DFT results

Al5 N4 Sb1 (No. 160) was studied in GGA-PBEsol, where its lowest optical-branch frequency at the BZ center (negative for an imaginary mode) equals 15.86 cm⁻¹.
Within MACE-MPA-0 (machine-learned potential), Br2 I1 Sc1 (No. 194) (constrained to the TlBr2I lattice) is found to have a lowest optical-branch frequency at the BZ center (negative for an imaginary mode) of -155.8 cm⁻¹.
Within vdW-DF-cx, ZB InP (+5.4% [001]/[110] shear strain) is found to have a lowest optical-branch frequency at the BZ center (negative for an imaginary mode) of 292.2 cm⁻¹.
Within r²SCAN, Au2 Ba3 Br2 O4 Sr1 (No. 8) (constrained to the Ba3SrAu2O4I2 lattice) is found to have a lowest optical-branch frequency at the BZ center (negative for an imaginary mode) of 38.39 cm⁻¹, an average electronic part of the relative permittivity of 3.489 and a n_∞ (orientational average) of 1.868.